Simulation summary

Q: What does r²SCAN give for ordered Y3PSe1.5S0.5 in #12?
A: The colour CIELAB (L*) is 50, the colour CIELAB (a*) is 38, the colour CIELAB (b*) is 2 and the colour CIELAB (C*) is 38.